First-principles data

Q: What does DFT-LDA give for ZrMoS4 (R3m)?
A: The D(E) averaged from about 0.2 eV below to about 0.2 eV above EF is 0.321 states/eV per atom.